[HSE06 on r2SCAN geometries] amorphous phase of InGaZnO4 (270 K/ps quench), O atom (bonded to 1 In, 1 Ga and 1 Zn; 3.41 Å from the defect) at an O vacancy (charge 0; the missing O was bonded to 1 In, 1 Ga and 1 Zn; nearest metals Ga at 1.6 Å, In at 2.4 Å, Zn at 2.5 Å, Zn at 2.8 Å and In at 3.0 Å) (remark: such values missed their lab check; a learned potential made the glass; it may ionize in a larger cell): quadrupole coupling C_Q of ¹⁷O = 5.23 MHz
[transition-state theory on optB88-vdW//r2SCAN+rVV10] bare (111) face of copper, reaction Ru(EtCp)2 → C14H17Ru* + H* (by C-H scission; Ru(EtCp)2 = bis(ethylcyclopentadienyl)ruthenium) at a full inhibitor layer of ethanethiol (bound by EtSH → C2H5S* + ½ H2; 6.1 per nm²), less one molecule per cell,, 1.48 nm² supercell, gas pressure 10 Pa (remark: not checked against measurements; with estimated vibrations): Arrhenius activation energy of the reaction from the adsorbed state (250 °C) = 1.59 eV, log10 of the rate constant of the reaction from the adsorbed state in s⁻¹ (250 °C) = -1.4, log10 of the reverse rate constant in s⁻¹ (250 °C) = 9.1, log10 of the reaction probability per collision (250 °C) = -11.1